Task: estimate the SCAN+rVV10 result for monoclinic NbPtSe$_3$Te (Cm).
Answer: formation enthalpy -0.55 eV atom⁻¹

Task: estimate the DFT-LDA result for orthorhombic TiIrGe (Pnma).
Answer: formation enthalpy -0.74 eV atom⁻¹

Q: What does DFT-LDA give for orthorhombic NiCuAl$_2$ (Imm2)?
A: The formation enthalpy is -0.33 eV atom⁻¹.

Task: estimate the SOGGA result for tetragonal Ga$_8$Pb (I4/mmm).
Answer: formation enthalpy 0.03 eV atom⁻¹

Q: What does GGA-PBEsol give for trigonal In$_2$Ga$_2$P$_3$As (P3m1)?
A: The formation enthalpy is -0.24 eV atom⁻¹.

Q: What does r²SCAN+rVV10 give for cubic BaSrLaRuO$_6$ (F$\bar{4}$3m) (remark: not the ground state)?
A: The formation enthalpy is -2.65 eV atom⁻¹.

Task: estimate the optB88-vdW result for K2SnSeTe (P21/m) (remark: doubtful: it includes the strain energy of another functional's geometry).
Answer: formation enthalpy -0.92 eV atom⁻¹

Q: What does GGA-PBEsol give for CrWRh10 (Cm)?
A: The formation enthalpy is -0.11 eV atom⁻¹.

Task: estimate the MACE-MPA-0 (machine-learned potential) result for rhombohedral Nb$_2$PtCo$_3$ (R$\bar{3}$m).
Answer: formation enthalpy -0.22 eV atom⁻¹

Q: What does PET-MAD-S 1.6 (machine-learned potential) give for rhombohedral Mo$_3$AsP$_2$ (R32) (R32 order with 42% unlike pairs)?
A: The formation enthalpy is -0.55 eV atom⁻¹.

Task: estimate the vdW-DF-C09 result for trigonal Hf$_2$VS$_4$Te$_2$ (P3m1) (remark: doubtful: it includes the strain energy of another functional's geometry).
Answer: formation enthalpy -1.33 eV atom⁻¹

Task: estimate the HSE result for cubic SnSiO$_4$ (F$\bar{4}$3m).
Answer: formation enthalpy -2.07 eV atom⁻¹

Task: estimate the HSE result for tetragonal NbNiNO (P4/nmm).
Answer: formation enthalpy -0.70 eV atom⁻¹

Q: What does r²SCAN give for rhombohedral ZnSc$_2$SnO$_6$ (R3)?
A: The formation enthalpy is -2.79 eV atom⁻¹.

Q: What does r²SCAN+rVV10 give for triclinic NiSe$_5$SF$_2$ (P1)?
A: The formation enthalpy is -0.57 eV atom⁻¹.

Q: What does WC give for CsLiWO4 (I-4)?
A: The formation enthalpy is -2.30 eV atom⁻¹.